Simulation summary

[HSE06 on r2SCAN geometries] α-cristobalite SiO2(101) with 4.9 F per nm², after adding 0.6 HF per nm², recoil ejection of H from the surface, T = 0 K, cell area A = 1.63 nm², outward recoil ⊥ surface, outermost H bound to 1 surface O (remark: not checked against measurements): unrelaxed binding energy of H (cost of removal as a neutral atom, all atoms fixed) = 5.58 eV
[HSE06 on r2SCAN geometries] originally bare monoclinic HfO2(-111) on which O has been replaced by 2 Br at 0.8 per nm², recoil ejection of HfBr from the surface, whole-group outward normal kick of HfBr (shared ligands counted), surface bonds 6 Hf-O + 1 Br-Hf, Hf depth 2.67 Å below the highest atom, 1.31 nm² cell at 0 K (remark: not checked against measurements): energy to remove a neutral HfBr fragment to infinity without any relaxation = 21.68 eV
[r2SCAN+rVV10 on r2SCAN geometries] fluorinated alpha-Al2O3 (0001) with 15.3 bridge-bonded F/nm², recoil ejection of AlF3 from the surface, whole-group outward normal kick of AlF3 (shared ligands counted), surface bonds 3 Al-O + 3 F-Al, Al depth 0.84 Å below the highest atom, 1.37 nm² cell at 0 K (remark: not checked against measurements): energy to remove a neutral AlF3 fragment to infinity without any relaxation = 9.52 eV
[PBEsol on r2SCAN geometries] (110)-oriented aluminum with 8.9 × 10¹⁴ chlorine atoms/cm² added to its bare surface, recoil ejection of AlCl2 from the surface, surface-normal impulse toward the vacuum on all of AlCl2, linked to the slab by 2 Al–Cl bonds, its Al located 1.66 Å below the uppermost atom, 0.90 nm² cell at 0 K (remark: the same calculation in r2SCAN missed its lab check on differences between elements' cohesive energies): energy to remove a neutral AlCl2 fragment to infinity without any relaxation = 3.79 eV
[HSE06 on r2SCAN geometries] Si(111):Cl (1 Cl on each outermost Si), recoil ejection of Cl from the surface, highest-lying Cl (1 Cl-Si bond to the surface) kicked 50° from the outward normal at a random open azimuth, 1.15 nm² in-plane cell, 0 K (remark: the same calculation in r2SCAN missed its lab check on differences between elements' cohesive energies): unrelaxed binding energy of Cl (cost of removal as a neutral atom, all atoms fixed) = 3.99 eV
[PBEsol on r2SCAN geometries] (110)-oriented molybdenum with 1.2 × 10¹⁴ fluorine atoms/cm² added to its bare surface, recoil ejection of MoF from the surface, kick along the outward normal to the group MoF as a whole with ligands that it shared with its neighbours, which has 10 Mo-Mo and 2 F-Mo bonds to the surface and whose Mo lies 1.48 Å below the highest atom, 0.84 nm² cell at 0 K (remark: the same calculation in r2SCAN missed its lab check on differences between elements' cohesive energies): energy to remove a neutral MoF fragment to infinity without any relaxation = 10.05 eV
[PBEsol on r2SCAN geometries] (110)-oriented copper with 16.7 × 10¹⁴ nitrogen atoms/cm² added to its bare surface, recoil ejection of N from the surface, N bonded to 4 Cu atoms of the slab and 0.05 Å lower than the highest atom, initial velocity along the outward normal, 0.72 nm² supercell, T = 0 K (remark: the same calculation in r2SCAN missed its lab check on differences between elements' cohesive energies): unrelaxed binding energy of N (cost of removal as a neutral atom, all atoms fixed) = 6.45 eV
[RPBE on r2SCAN geometries] HCl-modified Ge(100) (6.3 HCl nm⁻² added to the bare p(2×2) buckled-dimer surface), recoil ejection of Cl from the surface, T = 0 K, cell area A = 1.28 nm², outward recoil ⊥ surface, outermost Cl bound to 1 surface Ge (remark: the same calculation in r2SCAN missed its lab check on differences between elements' cohesive energies): unrelaxed binding energy of Cl (cost of removal as a neutral atom, all atoms fixed) = 3.52 eV